First-principles data

formula	system	method	remark	energy of the transition state relative to the gas-phase reactant [eV]
surface reaction Ru(acac)2(CO)₂* -> Ru(acac)(CO)₂* + acac* on the (101̄5) surface of Ru precovered with 5.9 O per nm²	1.69 nm² cell, acac: acetylacetonate	RPBE//rev-vdW-DF2	the layer rearranges into a higher form than its reference, and a lower one may exist; the search may have missed a lower arrangement of the layer; DFT didn't follow the whole path	2.70
N₂H₄* → NH₂NH* + H* on ethylbenzene-precovered Mo(321) (1.2 molecules/nm²)	1.67 nm² cell, PhEt: ethylbenzene	RPBE//rev-vdW-DF2	any barrier to entering the layer is left out	-0.20